Simulation summary

formula, symmetry, method, shear modulus [GPa], Young's modulus [GPa], observed
FeGa4, Im-3m, r2SCAN, 56, 139, -
BaZr6Pb, Cmcm, r2SCAN, 25, 63, -
Ca7H12F2, C2/m, r2SCAN, 36, 87, -
Ag2SbAsO6, Imma, r2SCAN, 80, 206, -
Ni12ZnSb3, P4/mmm, r2SCAN, 79, 208, -
Ba5Hf12N18, P-31m, r2SCAN, 104, 256, -
KNi8Be4P3, P4/mmm, r2SCAN, 53, 135, -
CsKNaBP2, P4/nmm, r2SCAN, 5, 13, -
Mn3Pt7Au2, C222_1, r2SCAN, 70, 188, -
SrRh3O6, P21/m, PBEsol, 44, 115, -
KCuU2V2O12, P2_1/c, r2SCAN, 17, 44, -
WSi, P4/nmm, r2SCAN, 182, 442, -
Ac3Mg3Ni2Zn, P-62m, PBEsol, 25, 64, -
YHf3N4, P6_3/mmc, r2SCAN, 161, 396, -
ordered ScSe0.8S0.2, I4/m, r2SCAN, 49, 123, -
Ni4Cu14Be16TlBi, P4mm, PBEsol, 45, 118, -
LiCa2Mg12Ni4AlO20, Cm, r2SCAN+U+rVV10, 120, 292, -
Lu8O11, Cc, PBEsol, 64, 168, -
RbHf2Zr2N5, R-3m, r2SCAN+rVV10, 104, 262, -
NdTa3O9, P2_1/m, r2SCAN, 93, 231, -
GaAl2Sb3, Cc, r2SCAN+rVV10, 33, 83, -
FeTiN2, Pnma, r2SCAN, 71, 191, -
CaEr3Ir7Si7, P4/nmm, r2SCAN, 96, 235, -
Ni3Bi2S2, I2_13, r2SCAN+rVV10, 25, 69, -
GeSbTe2I, R-3m, r2SCAN+rVV10, 17, 42, -
Ta2O5, C2/m, r2SCAN, 69, 178, "Ta2O5 (phase not stated): shear modulus = 58 GPa (effective C44 of textured sputtered film, surface acoustic waves), Young's modulus = 117 GPa (solid (dense) thin film)"
SrCu2Si, Cmcm, r2SCAN, 36, 93, -
Be3TaN3, P63/mmc, r2SCAN, 195, 468, -
BiZr8Te15, Pm, r2SCAN, 15, 36, -
BaSi2S5, I-42d, r2SCAN, 16, 42, -
Cr5Si2O12, P-1, r2SCAN+U+rVV10, 54, 134, -
Li4Mg2Mn2Sc3AlO12, P2, r2SCAN+U, 94, 232, -